When the strontium nickel fluoride SrNiF$_{4}$ (No. 63) (on the lattice of SrHgF4) is calculated with WC, the net spin moment is 0.33 μB per atom.
When the hafnium titanium molybdenum silicide HfTi$_{4}$MoSi$_{4}$ (No. 83) (-2.4% uniaxial strain along [110]) is calculated with MACE-MPA-0 (machine-learned potential), the cell volume per atom is 15.3 Å3/atom.
When Fe$_{5}$Co$_{2}$Pt intermetallic (No. 160) (+3% biaxial strain in the (0001) plane) is calculated with HSE06, the N(E) within ~0.2 eV of E$_{F}$ is 0.261 states/eV per atom, the spin polarization near E$_{F}$ is -6.58 %, the largest on-site spin moment is 3.398 μ_B, the E(ε) − E(0) is 24.34 meV per atom and the mean biaxial stress (tension positive) is 9.936 GPa.
When the lead lutetium oxide Pb$_{2}$Lu$_{2}$O$_{5}$ (No. 123) is calculated with MACE-MPA-0 (machine-learned potential), the formation enthalpy is -2.42 eV per atom.
When PtPd$_{2}$Te$_{3}$Se$_{3}$ (No. 156) is calculated with WC (remark: doubtful: it includes the strain energy of another functional's geometry), the formation enthalpy is -0.32 eV per atom.
When PtMo2Te3Se3 (R3) is calculated with rev-vdW-DF2, the N(E) within ~0.2 eV of E$_{F}$ is 0.746 states/eV per atom.
When N-Nb2O5 (C2/m) (-2.4% biaxial strain in the (001) plane) is calculated with HSE06, the longest O–neighbour distance in the first coordination sphere is 1.974 Å and the perpendicular strain ε$_{⊥}$ along the (001) normal is 1.032 %.
We ran r²SCAN on Ta$_{2}$TiSiC$_{4}$ (No. 156) and found that its elastic stiffness coefficient c$_{33}$ is 260.2 GPa, its elastic stiffness coefficient c$_{44}$ is 61.88 GPa, its VRH Poisson's ratio is 0.345, its polycrystalline P-wave velocity is 6.135 km/s, its transverse wave speed c$_{T}$ in a polycrystalline solid is 2.982 km/s and its θ$_{D}$ from the mean sound velocity is 425.6 K.
We ran optPBE-vdW on AgCu3Au3In (P-6m2) (at 3 GPa) and found that its N(E) within ~0.2 eV of E$_{F}$ is 0.226 states/eV per atom.
We ran PBEsol on SiP2O7 (P63/m) (+2% biaxial strain in the (0001) plane) and found that its static dielectric constant ε$_{0}$ is 6.0.
We ran LDA on the titanium cobalt germanide TiCoGe (No. 189) (at 10 GPa) and found that its calculated band gap is 0.00 eV.
When C$_{10}$H$_{22}$MnN$_{4}$O$_{16}$P$_{4}$ (No. 2) (at 2.5 GPa) is calculated with rVV10, the calculated band gap is 2.11 eV.
When LiO2Br (Cmcm) is calculated with MACE-MPA-0+D3(BJ) (machine-learned potential) (remark: without LO-TO splitting), the top zone-centre optical mode is 663 cm⁻¹.
When the titanium vanadium tantalum germanide TiV$_{2}$Ta$_{3}$Ge$_{3}$ (No. 38) (+4.5% shear strain between [001] and [100]) is calculated with PET-OMat-S (machine-learned potential), the E(ε) − E(0) is 10.54 meV per atom and the tangential stress is 4.787 GPa.
When Ni$_{7}$Cu$_{2}$ intermetallic (No. 189) is calculated with SCAN+rVV10, the N(E) within ~0.2 eV of E$_{F}$ is 0.794 states/eV per atom, the spin polarization near E$_{F}$ is -64.61 % and the largest on-site spin moment is 0.742 μ_B.
When Ta$_{8}$Ru$_{3}$Cd intermetallic (No. 123) is calculated with MACE-MPA-0 (machine-learned potential), the cell volume per atom is 17.3 Å3/atom.
We ran rVV10 on C$_{5}$FeO$_{5}$ (No. 15) (at 2 GPa) (remark: doubtful) and found that its orientationally averaged effective hole mass (harmonic average) is 5.194 mₑ.
When Si$_{2}$Ge$_{3}$ (No. 160) (at 1.5 GPa) is calculated with PET-OMAD-S (machine-learned potential), the cell volume per atom is 21.1 Å3/atom.
When Li$_{2}$RhGa intermetallic (No. 216) (+1.2% biaxial strain in the (001) plane) is calculated with HSE12s, the calculated band gap is 0.00 eV.
When PdHF$_{6}$ (No. 12) is calculated with r²SCAN+D3(BJ) (remark: doubtful), the unit cell dimension a is 4.947 Å and the unit cell dimension b is 8.194 Å.
When the iron tin silicide Fe$_{5}$Sn$_{2}$Si (No. 65) is calculated with PBEsol (remark: not the ground state), the N(E) within ~0.4 eV of E$_{F}$ is 1.029 states/eV per atom, the spin polarization near E$_{F}$ is 14.45 % and the largest on-site spin moment is 2.590 μ_B.
When Sc$_{2}$Hf$_{3}$Fe intermetallic (No. 194) is calculated with HSE06, the calculated band gap is 0.00 eV.
We ran rMS-RPBEl on Ta$_{4}$CrMn$_{3}$ intermetallic (No. 123) (remark: doubtful: it includes the strain energy of another functional's geometry) and found that its formation enthalpy is -0.21 eV per atom.
We ran PBEsol on the cesium potassium gold phosphide Cs$_{3}$K$_{2}$AuP$_{2}$ (No. 166) and found that its cell volume per atom is 33.4 Å3/atom.